{"formula": "sinoite (disilicon dinitride oxide)", "case": "Ir incorporated on the Si sublattice, 1/24 substitution", "xc": "DFT-LDA", "remark": "doubtful: it includes the strain energy of another functional's geometry", "substitution energy E_sub [eV]": 8.64}